## TaN (P63/mmc)
r²SCAN results
crystallographic density Dx: 15.21 g cm⁻³
cohesive energy per atom: 7.43 eV atom⁻¹
DOS at EF: 0.377 per eV per atom
observed: TaN (hexagonal, P-62m): density = 14.36 g/cm³ (theoretical (X-ray) density), cohesive energy = 7.8 eV per atom (atomization enthalpy at 298 K, thermochemical cycle)

## Zn2(SO4)S (P21)
r²SCAN results
crystallographic density Dx: 3.76 g cm⁻³
energy relative to the most stable decomposition products: 57 meV atom⁻¹
cohesive energy per atom: 3.89 eV atom⁻¹

## Nb2CP (P63/mmc)
r2SCAN+rVV10 results
crystallographic density Dx: 6.99 g cm⁻³
energy relative to the most stable decomposition products: -16 meV atom⁻¹
cohesive energy per atom: 7.11 eV atom⁻¹
DOS at EF: 0.32 per eV per atom
observed: density = 7.09 g/cm³ (theoretical density from lattice parameters)

## Zr2VSb (I-42m), no spin
r²SCAN results
crystallographic density Dx: 7.20 g cm⁻³
cohesive energy per atom: 4.96 eV atom⁻¹
DOS at EF: 1.092 per eV per atom

## CsSnSb (P63mc)
r2SCAN+rVV10 results
crystallographic density Dx: 5.08 g cm⁻³
energy relative to the most stable decomposition products: -13 meV atom⁻¹
cohesive energy per atom: 2.80 eV atom⁻¹

## LiCaYN2 (P3m1)
r2SCAN+rVV10 results
crystallographic density Dx: 3.88 g cm⁻³
energy relative to the most stable decomposition products: 73 meV atom⁻¹
cohesive energy per atom: 4.78 eV atom⁻¹

## Nb6AlTe (P4/nmm)
r²SCAN results
crystallographic density Dx: 7.67 g cm⁻³
energy relative to the most stable decomposition products: 49 meV atom⁻¹
cohesive energy per atom: 5.77 eV atom⁻¹
DOS at EF: 0.63 per eV per atom

## Ca2RuRh3 (R-3m)
r2SCAN+rVV10 results
crystallographic density Dx: 7.73 g cm⁻³
energy relative to the most stable decomposition products: 44 meV atom⁻¹
cohesive energy per atom: 5.06 eV atom⁻¹
DOS at EF: 0.66 per eV per atom

## GaSi3P (R3m)
r²SCAN results
crystallographic density Dx: 3.04 g cm⁻³
energy relative to the most stable decomposition products: 20 meV atom⁻¹
cohesive energy per atom: 4.24 eV atom⁻¹

## Li2PdN (P6/mmm)
r²SCAN results
crystallographic density Dx: 4.73 g cm⁻³
energy relative to the most stable decomposition products: 155 meV atom⁻¹
cohesive energy per atom: 3.26 eV atom⁻¹
DOS at EF: 0.35 per eV per atom

## ThRuBi (F-43m)
r²SCAN results
crystallographic density Dx: 11.54 g cm⁻³
energy relative to the most stable decomposition products: 92 meV atom⁻¹
cohesive energy per atom: 5.31 eV atom⁻¹
DOS at EF: 1.40 per eV per atom

## Rh6PbAs4 (P-6m2)
r²SCAN results
crystallographic density Dx: 10.78 g cm⁻³
energy relative to the most stable decomposition products: 47 meV atom⁻¹
cohesive energy per atom: 4.71 eV atom⁻¹
DOS at EF: 0.55 per eV per atom

## YAlO3 (R-3c)
r²SCAN results
crystallographic density Dx: 5.39 g cm⁻³
energy relative to the most stable decomposition products: 26 meV atom⁻¹
cohesive energy per atom: 6.86 eV atom⁻¹
observed: YAlO3 (perovskite, Pnma): density = 5.35 g/cm³ (from unit-cell volume)

## NaBF4 (I41/amd)
r2SCAN+rVV10 results
crystallographic density Dx: 2.76 g cm⁻³
cohesive energy per atom: 5.03 eV atom⁻¹
observed: NaBF4 (orthorhombic, Cmcm): density = 2.47 g/cm³

## MgCdSi2Se6 (C2)
r²SCAN results
crystallographic density Dx: 4.06 g cm⁻³
energy relative to the most stable decomposition products: 29 meV atom⁻¹
cohesive energy per atom: 3.47 eV atom⁻¹

## CsScSnSe4 (Pm)
r2SCAN+rVV10 results
crystallographic density Dx: 4.48 g cm⁻³
energy relative to the most stable decomposition products: 33 meV atom⁻¹
cohesive energy per atom: 4.01 eV atom⁻¹

## K(NH3)2NH2 (C2221)
r2SCAN+D3 results
crystallographic density Dx: 1.39 g cm⁻³
energy relative to the most stable decomposition products: -8 meV atom⁻¹

## Na3SbS4 (I-43m)
r²SCAN results
crystallographic density Dx: 2.87 g cm⁻³
energy relative to the most stable decomposition products: 5 meV atom⁻¹
cohesive energy per atom: 3.13 eV atom⁻¹

## BaThN2 (P63/mmc)
r²SCAN results
crystallographic density Dx: 8.40 g cm⁻³
energy relative to the most stable decomposition products: -100 meV atom⁻¹
cohesive energy per atom: 5.81 eV atom⁻¹

## rock-salt ScN
r2SCAN+rVV10 results
crystallographic density Dx: 4.33 g cm⁻³
energy relative to the most stable decomposition products: -289 meV atom⁻¹
cohesive energy per atom: 6.76 eV atom⁻¹
observed: density = 4.21 g/cm³ (cubic, theoretical density), cohesive energy = 6.7 eV per atom (rock-salt)

## NaZn2As2 (I4/mmm)
rev-vdW-DF2 results
crystallographic density Dx: 4.85 g cm⁻³
DOS at EF: 0.36 per eV per atom

## Cu4SiS4 (P21/c)
r²SCAN results
crystallographic density Dx: 4.50 g cm⁻³
energy relative to the most stable decomposition products: 58 meV atom⁻¹
cohesive energy per atom: 3.98 eV atom⁻¹

## Zr2S3 (C2/m)
r²SCAN results
crystallographic density Dx: 4.51 g cm⁻³
energy relative to the most stable decomposition products: -12 meV atom⁻¹
cohesive energy per atom: 5.92 eV atom⁻¹
DOS at EF: 0.47 per eV per atom
observed: Zr2S3 (cubic): density = 4.29 g/cm³ (theoretical density)

## Tl4CaF6 (R-3)
r²SCAN results
crystallographic density Dx: 6.75 g cm⁻³
energy relative to the most stable decomposition products: 46 meV atom⁻¹
cohesive energy per atom: 3.91 eV atom⁻¹

## Th2N2Te (I4/mmm)
r2SCAN+rVV10 results
crystallographic density Dx: 9.42 g cm⁻³
energy relative to the most stable decomposition products: -360 meV atom⁻¹
cohesive energy per atom: 7.11 eV atom⁻¹
observed: density = 9.44 g/cm³ ((Na0.25Bi0.75)2O2Cl type, X-ray density)

## KMgH3 (Pm-3m)
r2SCAN+rVV10 results
crystallographic density Dx: 1.75 g cm⁻³
cohesive energy per atom: 2.33 eV atom⁻¹

## Sr2BeO3 (Cmce)
r²SCAN results
crystallographic density Dx: 4.85 g cm⁻³
energy relative to the most stable decomposition products: 15 meV atom⁻¹
cohesive energy per atom: 5.62 eV atom⁻¹

## Hg2SiF6 (P212121)
r2SCAN+rVV10 results
crystallographic density Dx: 7.05 g cm⁻³
cohesive energy per atom: 3.83 eV atom⁻¹

## SrScTl2 (Fm-3m)
r²SCAN results
crystallographic density Dx: 8.05 g cm⁻³
cohesive energy per atom: 2.82 eV atom⁻¹
DOS at EF: 0.617 per eV per atom

## PbTiSe2 (R-3m)
r²SCAN results
crystallographic density Dx: 6.80 g cm⁻³
energy relative to the most stable decomposition products: 25 meV atom⁻¹
cohesive energy per atom: 4.14 eV atom⁻¹
DOS at EF: 0.44 per eV per atom

## Li2MgSiPo4 (I-4)
r²SCAN results
crystallographic density Dx: 5.52 g cm⁻³
energy relative to the most stable decomposition products: 70 meV atom⁻¹
cohesive energy per atom: 2.79 eV atom⁻¹

## CuF2 (P21/c)
r²SCAN results
crystallographic density Dx: 4.86 g cm⁻³
energy relative to the most stable decomposition products: 18 meV atom⁻¹
cohesive energy per atom: 3.70 eV atom⁻¹